First-principles data

Q: What does transition-state theory on HSE06-D3(BJ)//r2SCAN+rVV10 give for the ligand transfer F* + SiHCl(CH3)2 → Cl* + SiHF(CH3)2, which hands Cl to a top Si atom (originally bonded to 3 O and 1 F) on amorphous SiO2 with 4.1 F per nm² (1.45 nm² cell) (remark: r2SCAN+rVV10 missed its lab check on barriers; one patch of a glass that a learned potential made)?
A: The base-10 logarithm of the forward rate per unoccupied site in s⁻¹, from the gas at 1 Torr, 150 °C is -16.4, the base-10 logarithm of the forward rate per unoccupied site in s⁻¹, from the gas at 1 Torr, 250 °C is -13.2, the base-10 logarithm of the forward rate per unoccupied site in s⁻¹, from the gas at 1 Torr, 350 °C is -11.0, the log10(k/s⁻¹) from the adsorbed state at 150 °C is -10.3, the log10(k/s⁻¹) from the adsorbed state at 250 °C is -6.1 and the log10(k/s⁻¹) from the adsorbed state at 350 °C is -3.2.

Q: What does transition-state theory on RPBE//r2SCAN+rVV10 give for the etch step Cl2(g) → Cl (on a further H) + Cl (on the site's own Si and its neighbour Si), with the surface's Si-Si (the named bond) and Si-H parted, which frees HCl (the first reaction of Cl2 near the Si-Si chain bond of (*Si)(*SiH)SiCl2; once the site has reacted with 1 HCl) on Si(110) with a monolayer of H (one on each outermost Si atom) (A_cell = 1.25 nm²) (remark: r2SCAN+rVV10 missed its lab check on barriers; another bond may react more easily)?
A: The log10 of the forward rate per vacant site (s⁻¹) from the gas at a reactant partial pressure of 1 Torr and 25 °C is -9.6, the log10 of the forward rate per vacant site (s⁻¹) from the gas at a reactant partial pressure of 1 Torr and 250 °C is -4.3 and the log10 of the forward rate per vacant site (s⁻¹) from the gas at a reactant partial pressure of 1 Torr and 600 °C is -1.4.

Q: What does transition-state theory on ωB97M-V//r2SCAN+rVV10 with a CCSD(T) cluster correction give for the reaction SiH2Cl2(g) + H* → SiH2Cl* + HCl(g) (exchange with a surface group; the two bonds swap partners) at a surface Ge atom on H-covered Ge(111) (1.25 nm² cell) (remark: not checked against measurements)?
A: The log10 of the rate in s⁻¹ per unoccupied site for gas-phase reactant at 1 Torr crossing the barrier at 300 °C is -15.3, the log10 of the rate in s⁻¹ per unoccupied site for gas-phase reactant at 1 Torr crossing the barrier at 400 °C is -12.6, the log10 of the rate in s⁻¹ per unoccupied site for gas-phase reactant at 1 Torr crossing the barrier at 500 °C is -10.7, the log10(k/s⁻¹) from the adsorbed state at 300 °C is -6.5, the log10(k/s⁻¹) from the adsorbed state at 400 °C is -3.7 and the log10(k/s⁻¹) from the adsorbed state at 500 °C is -1.6.

Q: What does transition-state theory on RPBE//r2SCAN+rVV10 give for the reaction Si-H* + HfCl4 → Si-HfCl3* + HCl (ligand exchange on a hydrogen-ended surface) on Si0.5Ge0.5(100)-(2×1), with one H on each dimer atom (1.22 nm² cell) (remark: not checked against measurements; one random arrangement of the alloy; the products lie above the transition state)?
A: The log10 of the rate in s⁻¹ per unoccupied site for gas-phase reactant at 1 Torr crossing the barrier at 100 °C is -28.1, the log10 of the rate in s⁻¹ per unoccupied site for gas-phase reactant at 1 Torr crossing the barrier at 200 °C is -21.7, the log10 of the rate in s⁻¹ per unoccupied site for gas-phase reactant at 1 Torr crossing the barrier at 300 °C is -17.6 and the log10 of the rate in s⁻¹ per unoccupied site for gas-phase reactant at 1 Torr crossing the barrier at 400 °C is -14.6.

Task: estimate the transition-state theory on ωB97M-V//r2SCAN+rVV10 result for the reaction NH3(g) → NH2* + H* (dissociative adsorption) at two neighbouring atoms of a step's edge (bare C and bare C) on otherwise hydrogen-terminated 4H-SiC(0001) surface with steps one bilayer high (in-plane supercell area 2.62 nm²) (remark: r2SCAN+rVV10 missed its lab check on barriers; a spin crossing wasn't calculated).
Answer: log10 of the rate in s⁻¹ per unoccupied site for gas-phase reactant at 1 Torr crossing the barrier at 1600 °C 4.7, log10(k/s⁻¹) from the adsorbed state at 1100 °C 12.3, log10(k/s⁻¹) from the adsorbed state at 1350 °C 12.5 and log10(k/s⁻¹) from the adsorbed state at 1600 °C 12.6